glassy HfZrTaSiOx (Hf:Zr:Ta:Si = 30:30:28:12) / r2SCAN meta-GGA (remark: a learned potential made the glass) / DC dielectric constant: 16.7
glassy HfAlScOx (Hf:Al:Sc = 70:18:12) / r2SCAN meta-GGA (remark: a learned potential made the glass) / DC dielectric constant: 17.8
glassy AlTiLaOx (Al:Ti:La = 64:24:12) / r2SCAN meta-GGA (remark: a learned potential made the glass) / DC dielectric constant: 14.1
amorphous Sb15Te56S20Se9 / r2SCAN with HSE06's shift (remark: a learned potential made the glass) / refractive index at 1550 nm: 4.388